Calculated properties

r2SCAN predicts that a (0001)-oriented surface of rhombohedral TaCo₂Ni in R-3m (6.2 Å thick film) has a mean density of states in a window of roughly ±0.2 eV centred on E_F of 0.681 states/eV per atom, a spin polarization near the Fermi level of -67.82 % and a max. atomic spin moment m_s of 1.140 μ_B.
PET-OMat-S (machine-learned potential) predicts that Y3PdAl3Si2 in P-62m has a cell volume per atom of 20 Å^3/atom.